optB88-vdW gives CdZnSSe (space group P-6m2) an average volume per atom of 27.0 Å³/atom.

r²SCAN predicts that Li2NiH4 (space group I4/mmm) has an average volume per atom of 8.4 Å³/atom.